With r²SCAN+U, we obtain for LaCoRuO6 [P312] an average QTAIM atomic volume of La of 19.0 Å^3, an average QTAIM atomic volume of Co of 6.9 Å^3, an average QTAIM atomic volume of Ru of 9.4 Å^3 and an average QTAIM atomic volume of O of 12.9 Å^3.
With r2SCAN, we obtain for Y₂Rh₃IrSi₄ [P4̄m2] an average QTAIM atomic volume of Y of 14.5 Å^3, an average QTAIM atomic volume of Rh of 20.7 Å^3, an average QTAIM atomic volume of Ir of 22.7 Å^3 and an average QTAIM atomic volume of Si of 12.6 Å^3.
Calculations on Ba₅(AsO₄)₂(SO₄)S [Pm] with r2SCAN yield an average QTAIM atomic volume of Ba of 24.7 Å^3, an average QTAIM atomic volume of As of 8.0 Å^3, an average QTAIM atomic volume of S of 17.7 Å^3 and an average QTAIM atomic volume of O of 16.6 Å^3.
With r2SCAN, we obtain for V₄Cr₃ [Cm] an average QTAIM atomic volume of V of 12.0 Å^3 and an average QTAIM atomic volume of Cr of 13.6 Å^3.